Simulation summary

## ReMn2Ga (Fm-3m)
MACE-MPA-0 (machine-learned potential) results
wavenumber of the lowest-lying optical phonon at the Brillouin zone centre (negative if imaginary): 163.0 cm^-1

## Au6In2Ag (C2/m)
DFT-LDA results
electronic DOS in a window of about ±0.2 eV centered on the Fermi energy: 0.257 states/eV per atom

## Hf2TiNi4Ge4 (Immm), uniaxial [010] strain of +0.8%
DFT (PBEsol) results
electronic DOS in a window of about ±0.4 eV centered on the Fermi energy: 0.454 states/eV per atom
E_strained − E_unstrained: 0.519 meV/atom
applied uniaxial stress (σ > 0 for tension): 1.593 GPa

## Cd3Mg3Se2Te4 (Cm)
HSE06 hybrid DFT results
avg. NN distance at the Mg site (4 neighbors): 2.751 angstrom

## CuTlTe2 (P-4m2)
WC results
volume: 31.6 Å3/atom

## ordered Sn2SiTe0.5Se0.5 (P-6m2)
r2SCAN meta-GGA results
mass per unit volume: 6.113 g/cm^3
mean NN distance: 2.851 angstrom
a: 4.075 angstrom
unit-cell parameter c: 13.93 angstrom
avg. NN distance at the Si site (6 neighbors): 2.770 angstrom

## CoPtNi6Si8 (Pm), under biaxial strain of -2% in the (001) plane
r2SCAN meta-GGA results
volume: 12.0 Å3/atom

## AgBC4N4 (P-43m), at 3 gigapascals
r2SCAN meta-GGA results
remark: doubtful
hole conductivity effective mass (directional harmonic mean): 3.699 mₑ

## Mn3Sn2 (Pnma), +5.4% shear strain between [100] and [010]
BLYP results
magnetic moment per atom: 1.32 Bohr magnetons per atom

## NaCaP (F-43m)
HSE06+BSE results
binding energy Eb of the lowest-energy direct exciton: 0.352 eV

## MnCu2Ga (P4/mmm)
r2SCAN-L results
remark: not the ground state; doubtful: it relaxed to a cell whose proportions differ from the given one's by over 8%
ΔEf: -0.07 eV atom⁻¹

## VNi5As (P4/mmm)
r2SCAN meta-GGA results
volume: 12.0 Å3/atom